[r2SCAN+rVV10] unsupported 8-cation-layer Hf₀.₅Zr₀.₅O₂ (100) slab cleaved from the tetragonal P42/nmc phase, indexed on a 3.6 × 3.6 × 5.2 Å cell, Hf and Zr in alternate planes, with 1 × (O replaced by 2 Cl) on each face per 37 Å² cell (remark: not checked against measurements): surface stress along the cell's 5.18 Å edge (positive if tensile) = -0.53 N/m, surface stress perpendicular to the cell's 5.18 Å edge (positive if tensile) = 1.20 N/m, magnitude of the shear surface stress along the cell's 5.18 Å edge = 0.17 N/m
[r2SCAN+rVV10] freestanding (100)-oriented nonpolar Pbcn ZrO₂ thin film with a thickness of 6 cation layers, indexed on a 5.0 × 5.6 × 5.2 Å cell, with 1 × (O replaced by NH) on each face per 29 Å² cell (remark: not checked against measurements; the Pbcn crystal isn't quite a minimum; it may have no barrier to the lower form; only metastable): surface stress along the cell's 5.18 Å edge (positive if tensile) = 1.23 N/m, surface stress perpendicular to the cell's 5.18 Å edge (positive if tensile) = 7.15 N/m, magnitude of the shear surface stress along the cell's 5.18 Å edge = 0.98 N/m